- Ba4GeAs [P4/mmm]: GGA-PBEsol electronic DOS in a window of about ±0.4 eV centered on the Fermi energy 0.639 states/eV per atom, frequency of the highest optical mode at Γ in the computed cell 130.2 1/cm
- intermetallic In3Pt2 [C2/m, No. 12]: GGA-PBEsol electronic DOS in a window of about ±0.4 eV centered on the Fermi energy 0.239 states/eV per atom, frequency of the highest optical mode at Γ in the computed cell 188.3 1/cm
- C4Ge2Si5Zr [P3m1, No. 156]: HSE06 electronic DOS in a window of about ±0.4 eV centered on the Fermi energy 0.195 states/eV per atom
- intermetallic Pt2CuAg5 [I4/mmm, No. 139]: r²SCAN electronic DOS in a window of about ±0.4 eV centered on the Fermi energy 0.294 states/eV per atom, frequency of the highest optical mode at Γ in the computed cell 200.0 1/cm, E_mix (ref. PtCu3 and PtAg3, both Pm-3m) 48.10 meV/atom
- Pd2CuIn [I4/mmm]: optB88-vdW electronic DOS in a window of about ±0.4 eV centered on the Fermi energy 0.278 states/eV per atom
- intermetallic Hg4RhNi [I4/mmm, No. 139]: GGA-PBEsol electronic DOS in a window of about ±0.4 eV centered on the Fermi energy 0.432 states/eV per atom, G_Hill 44.17 GPa, aggregate Young's modulus Y (VRH) 116.3 GPa, frequency of the highest optical mode at Γ in the computed cell 217.2 1/cm, Poisson's ratio (Voigt–Reuss–Hill average) 0.316, speed of sound (longitudinal, polycrystalline) 3.511 km s⁻¹
- GdYIr3Ga [R3m]: r²SCAN electronic DOS in a window of about ±0.4 eV centered on the Fermi energy 0.573 states/eV per atom, spin polarization ratio near the Fermi energy 4.00 %, maximum local spin moment 7.104 Bohr magnetons, E_mix (ref. Y2Ir3Ga and Gd2Ir3Ga, both R-3m) 2.391 meV/atom
- intermetallic Sc3Hf2AlRh6 [Immm, No. 71], -1.2% isotropic strain within the (010) plane: GGA-PBEsol electronic DOS in a window of about ±0.4 eV centered on the Fermi energy 0.614 states/eV per atom, ΔE vs. the undeformed cell 1.734 meV/atom, average in-plane stress (tensile positive) -0.721 GPa
- intermetallic Ti8CuAgZn2 [I4/mmm, No. 139]: TM electronic DOS in a window of about ±0.4 eV centered on the Fermi energy 0.800 states/eV per atom
- Al2Ga4NSb5 [P3m1, No. 156]: GGA-PBEsol electronic DOS in a window of about ±0.4 eV centered on the Fermi energy 0.149 states/eV per atom
- Ni4CuAgAl6 [C2/m]: optB86b-vdW electronic DOS in a window of about ±0.4 eV centered on the Fermi energy 0.311 states/eV per atom
- AlGeInSc [P-1, No. 2]: GGA-PBEsol electronic DOS in a window of about ±0.4 eV centered on the Fermi energy 0.401 states/eV per atom, frequency of the highest optical mode at Γ in the computed cell 275.3 1/cm
- intermetallic Zr2NiAl8 [P4/mmm, No. 123]: LDA electronic DOS in a window of about ±0.4 eV centered on the Fermi energy 0.382 states/eV per atom
- In2Ge2Ga2Te3Se3 [Amm2]: r²SCAN electronic DOS in a window of about ±0.4 eV centered on the Fermi energy 0.305 states/eV per atom, frequency of the highest optical mode at Γ in the computed cell 191.5 1/cm
- Sc2InN (scandium indium nitride) [C2/m, No. 12]: LDA electronic DOS in a window of about ±0.4 eV centered on the Fermi energy 0.548 states/eV per atom
- Zr3Sc3Ru2Pd4 [I4/mmm], +1.6% biaxial strain in the (110) plane: HSE06 electronic DOS in a window of about ±0.4 eV centered on the Fermi energy 0.495 states/eV per atom, average in-plane stress (tensile positive) 4.104 GPa
- Zr2Pt2Se7Te [P3m1], +1.5% uniaxial strain along [1-100]: HSE06+D3(BJ) electronic DOS in a window of about ±0.4 eV centered on the Fermi energy 0.160 states/eV per atom, ΔE vs. the undeformed cell 1.873 meV/atom, σ_uniaxial (tensile > 0) 1.845 GPa
- intermetallic Cd3Pt6CoNi2 [C2/m, No. 12]: LDA electronic DOS in a window of about ±0.4 eV centered on the Fermi energy 0.933 states/eV per atom, spin polarization ratio near the Fermi energy -37.03 %, maximum local spin moment 1.858 Bohr magnetons
- Y6In2GaP3 (yttrium indium gallium phosphide) [C2/m, No. 12]: LDA electronic DOS in a window of about ±0.4 eV centered on the Fermi energy 0.516 states/eV per atom
- Nb3CN2 [Ima2]: GGA-PBEsol electronic DOS in a window of about ±0.4 eV centered on the Fermi energy 0.284 states/eV per atom, G_Hill 161.9 GPa, aggregate Young's modulus Y (VRH) 409.7 GPa, Poisson's ratio (Voigt–Reuss–Hill average) 0.265, speed of sound (longitudinal, polycrystalline) 8.121 km s⁻¹, transverse sound velocity vt of the polycrystalline aggregate 4.591 km s⁻¹
- HfTiV2Ge2 [I4mm]: r2SCAN+rVV10 electronic DOS in a window of about ±0.4 eV centered on the Fermi energy 0.534 states/eV per atom
- CdSn2Te2Se [C2], on the lattice of PbSn2Te2Se: r2SCAN+SOC electronic DOS in a window of about ±0.4 eV centered on the Fermi energy 0.101 states/eV per atom
- Ru2Ni4AlGe5 (ruthenium nickel aluminum germanide) [I4/mmm, No. 139]: HSE06 electronic DOS in a window of about ±0.4 eV centered on the Fermi energy 0.221 states/eV per atom
- W2TiMoSe8 (tungsten titanium molybdenum selenide) [Pmm2, No. 25]: HSE06 electronic DOS in a window of about ±0.4 eV centered on the Fermi energy 0.205 states/eV per atom